First-principles data

Al2PdGd6 [Immm] by r2SCAN => formation enthalpy -0.37 eV/atom
CuFe2CrS5 [P21/m] by r2SCAN => formation enthalpy -0.66 eV/atom
GaTaO4 [Pnc2] by r2SCAN => formation enthalpy -2.66 eV/atom
tungsten oxytrichloride [P4_2/n] by r²SCAN+rVV10 => formation enthalpy -1.49 eV/atom [measured: WOCl3 (phase not stated): formation enthalpy = -694.1 kJ/mol (single crystal)]
V2CoB2 [Cmmm] by PBE => formation enthalpy -0.62 eV/atom
NaCu4S4 [C2/m] by r2SCAN => formation enthalpy -0.43 eV/atom
Ag2P2O7 [C2/m] by r2SCAN => formation enthalpy -1.50 eV/atom
yttrium oxytungstate [P-42_1m] by PBE => formation enthalpy -3.02 eV/atom [measured: Y2WO6 (P2/c): formation enthalpy = -2929 kJ/mol]
Zr6BaS8 [R-3] by PBE => formation enthalpy -1.51 eV/atom
Au4TlIn4 [I422] by r2SCAN => formation enthalpy -0.14 eV/atom
Fe4K3Cl12 [P1] by r²SCAN+U+rVV10 => formation enthalpy -1.50 eV/atom
Y4Ce3O12 [R3] by r2SCAN => formation enthalpy -3.77 eV/atom